PBEsol run on amorphous Co65W35 (a-Co65W35), liquid-quenched, initial magnetic moments all aligned (remark: not fully relaxed; a learned potential made the glass) finished: minimum W–W interatomic distance = 2.52 Å, minimum W–Co pair distance r_min = 2.25 Å, minimum Co–Co interatomic distance = 2.15 Å